Calculated properties

crystal, method, remark, formation energy of substitutional Zr on the Mo site (referenced to the elemental solids) [eV], segregation energy ΔE_seg referenced to a like site 5.0 Å beneath the surface (negative values favour this site) [eV]
Zr substituting for one Mo atom at a depth of 1.1 Å in Si-terminated tetragonal MoSi2(112), r2SCAN+rVV10 on rescaled rev-vdW-DF2 geometries, the same calculation in rev-vdW-DF2 missed its lab check on pure metals, 0.36, -1.05